MACE-MPA-0+D3(BJ) (machine-learned potential) predicts that monoclinic CsCdInP2 (No. 12) has a formation energy per atom of -0.25 eV/atom.
r2SCAN meta-GGA gives trigonal Cs2La2SnPbF12 (No. 143) a formation energy per atom of -3.49 eV/atom.
r²SCAN+SOC gives Sr4Al3Ga3 (Amm2) a formation energy per atom of -0.41 eV/atom.
DFT (PBEsol) gives trigonal InGa3P3Sb (No. 156) a formation energy per atom of -0.22 eV/atom.